formula; case; method; remark; result
(Sb, N) co-doped anatase TiO2 (2 Sb_Ti + 2 N_O in 8 f.u.); lowest arrangement found, stress-free, space group Pmm2, the ideal anatase cell's axes a ≤ b, single domain at 0 K and fixed strain; r²SCAN+rVV10 with PBEsol's Born charges and ε∞; "this method missed its lab check; a very soft mode makes the permittivity uncertain along one axis; functionals disagree over twofold along one direction; functionals disagree on whether it's polar; the cell is polar, so this may be a frozen ferroelectric's response"; "average total (electronic + ionic) dielectric constant 73.4; ε_s along a 49.0; zero-frequency dielectric constant for E ∥ b 151; static dielectric constant along c 20.2"
La+Nb co-substituted HfO2 with the tetragonal P42/nmc structure (cation-site fractions: 6.25% La, 6.25% Nb); polar-phase (001) in-plane lattice, ε_∥ = -2%, this phase in its lowest-energy epitaxial orientation, single quasirandom Hf28La2Nb2O64 supercell; GGA-PBEsol; "the same calculation in r2SCAN+rVV10 missed its lab check; the tetragonal cell is distorted, and is tetragonal only on average"; "average low-frequency dielectric constant at constant strain 31.4; static ε_33^S/ε_0 (axis 3 along both the film normal and the fourfold axis) 20.2; minimum principal value of the static relative permittivity tensor at fixed strain 20.0; middle eigenvalue of the static dielectric tensor at fixed strain 34.1; largest principal static relative permittivity ε^S 40.1"